{"formula": "AsAt3P2Sr6", "sg": "#12", "case": "+2% strain applied along the [100] axis", "xc": "SCAN", "remark": "doubtful", "direction-averaged hole mass mh (harmonic mean) [m_e]": 0.809}
{"formula": "RbMnBiCl6", "sg": "P312", "xc": "LDA", "remark": "doubtful", "direction-averaged hole mass mh (harmonic mean) [m_e]": 3.016}
{"formula": "As2Se3", "sg": "#164", "xc": "rev-vdW-DF2", "remark": "doubtful", "direction-averaged hole mass mh (harmonic mean) [m_e]": 0.504}
{"formula": "CdMnSe2", "sg": "Cm", "xc": "LDA", "remark": "doubtful", "direction-averaged hole mass mh (harmonic mean) [m_e]": 0.673}
{"formula": "cuprite Cu2O", "case": "shear strain of +2.25% between the [110] and [001] directions", "xc": "PBEsol+D3", "direction-averaged hole mass mh (harmonic mean) [m_e]": 0.812, "measured": "unstrained Cu2O (Pn-3m): hole mass = 0.58 m_e (cyclotron resonance)"}
{"formula": "Cd2HgMgTe4", "sg": "#160", "case": "at the lattice parameters of MgHgZn2Te4", "xc": "r2SCAN", "direction-averaged hole mass mh (harmonic mean) [m_e]": 0.213}
{"formula": "Cl6GaLu", "sg": "#5", "xc": "PBEsol", "direction-averaged hole mass mh (harmonic mean) [m_e]": 1.862}
{"formula": "AsFO", "sg": "#9", "case": "+3% equibiaxial strain in (100)", "xc": "rVV10", "direction-averaged hole mass mh (harmonic mean) [m_e]": 1.441, "strain energy per atom [meV/atom]": 3.990, "mean in-plane stress σ∥ (positive = tensile) [GPa]": 1.188}
{"formula": "InN4ScY2", "sg": "#47", "xc": "EV93", "direction-averaged hole mass mh (harmonic mean) [m_e]": 0.379}
{"formula": "Cl6MgZn2", "sg": "#12", "case": "-2.25% equibiaxial strain in (001)", "xc": "r2SCAN", "direction-averaged hole mass mh (harmonic mean) [m_e]": 1.080}
{"formula": "h-O3W", "sg": "#191", "xc": "PBEsol", "remark": "doubtful", "direction-averaged hole mass mh (harmonic mean) [m_e]": 1.866}
{"formula": "phenacite-type Ge3N4", "case": "shear strain of +2.4% between the [1-100] and [11-20] directions", "xc": "r2SCAN", "remark": "doubtful: two programs disagree under PBEsol", "direction-averaged hole mass mh (harmonic mean) [m_e]": 6.119}